Computed values

When a surface W atom (bonded to 10 W, and to 2 C and Ru of the adsorbate; 0.1 Å below the adsorbate-free surface's top heavy atom; one of 2 alike) beside intact adsorbed tricarbonyl(1,3-cyclohexadiene)ruthenium on bare W(110) (coverage 0.88 per nm²) is calculated with PBEsol ΔSCF on r2SCAN+rVV10 geometries (remark: its lab check passed, but had no case like this; partly dissociated, with a bond stretched by over 18%), the W 4f7/2 core-level binding energy (CLBE, Fermi-level reference, aligned to one measured peak) is 31.20 eV and the W 4f7/2 core-level shift with respect to the substrate line is -0.19 eV.